DFT results

Compound	Symmetry	Method	Principal component of the electric field gradient at the indium site [×10²¹ V/m²]	In-site field-gradient asymmetry parameter	Absolute value of eQV_zz/h at the indium nucleus [MHz]	Highest pure quadrupole resonance frequency of indium [MHz]
ordered PdIn0.2Al0.8	No. 123	r²SCAN	-3.81	0.00	71.2	11.9